Simulation summary

Crystal & Symmetry & Case & Theory & Remark & Result \\
\hline
titanium monosilicide & Pnma, No. 62 & unsupported 0.18-nm-thick nanosheet with (010) faces, made, 1-atomic-layer slab, [001] transport direction, 300 K & PBEsol on rescaled r2SCAN geometries & not checked against measurements; partly reconstructed from the ideal cut; functionals differ widely on its moments; gapped, so only thermal carriers conduct and the value is very unsure & ballistic conductance per unit width 0.0413 G₀/nm; area-normalized ballistic conductance 0.0177 ×10¹⁵ S/m²; ballistic conductance per unit area relative to bulk 0.0722; σ/σ_bulk (same constant τ) 0.0427 \\
amorphous InGaZnO4 with 6.9 OH per nm² & - & - & HSE06//r2SCAN+rVV10 & one small patch, and a learned potential made the glass; the surface is metastable, as it has a lower form; a thin slab's edges, which may be those of its other face & valence band maximum relative to vacuum -6.69 eV; EC relative to E_vac -3.65 eV \\
amorphous In-Zn oxide (In:Zn = 1:1) & - & O atom (bonded to 4 In; 3.35 Å from the defect) at interstitial H (charge -1; as H on metal; nearest metals In at 1.7 Å, In at 1.9 Å, In at 2.7 Å, In at 2.8 Å and In at 3.4 Å) & LAK on r2SCAN geometries & such values missed their lab check; a learned potential made the glass; usually not the lowest form at this charge; the sign means little, as η is near 1 & NQCC C_Q for ¹⁷O 1.24 MHz \\
Si substituting for Al at the coincidence interface of NiAl(110) with Ta-terminated WC-type TaN(0001) & - & one solute atom per 1.51 nm², with TaN strained 1.5% and -0.6% to fit a 13:20 surface-cell match at 16.1° rotation & DFT (PBEsol) & not checked against measurements; an idealized interface, with no sites tried inside the TaN & segregation energy at the most stable site, relative to a substitutional site in bulk NiAl (negative = favorable segregation) -0.73 eV \\
cubic indium sesquioxide & - & (H_i + C_O) complex, charge -1, C1 symmetry, local vibrational mode: the 3rd highest of 4, an asymmetric In-C-In stretch & RPBE at r2SCAN's lattice & its lab check passed, but had no case like this & mode frequency (harmonic) 692 cm-1 \\
amorphous gallium zinc oxide with an atomic Ga:Zn ratio of 1:1 & - & O atom (bonded to 1 Ga and 3 Zn; to 4 Zn without the defect; 2.61 Å from the defect) at interstitial H (charge -1; as H on metal; nearest metals Zn at 1.7 Å, Zn at 1.9 Å, Zn at 2.3 Å, Zn at 2.8 Å and Zn at 3.0 Å) & DFT (r2SCAN) & such values missed their lab check; a learned potential made the glass; usually not the lowest form at this charge; includes a lasting rearrangement of the glass & NQCC C_Q for ¹⁷O 1.68 MHz; asymmetry parameter of the nuclear quadrupole interaction 0.44 \\
isolated system of one neutral calcium atom and one neutral tantalum atom & - & most stable electronic state found, E = 0 for the dissociated atoms & scalar-relativistic Hartree-Fock & not checked against measurements & interaction energy at a separation of 0.7 Å 618.6 eV; interaction energy at a separation of 0.8 Å 373.9 eV; interaction energy at a separation of 0.9 Å 232.5 eV \\
gas-phase reaction Ir(thd)(C2H4)2 → Ir(C2H4)2 + thd & - & thd: 2,2,6,6-tetramethyl-3,5-heptanedionato & a collision-limit estimate on ωB97M(2)//PBE0-D3(BJ) & not checked against measurements & upper bound on log10(k∞/s⁻¹) at 200 °C -22.7; upper bound on log10(k∞/s⁻¹) at 300 °C -14.9; upper bound on log10(k∞/s⁻¹) at 400 °C -9.4 \\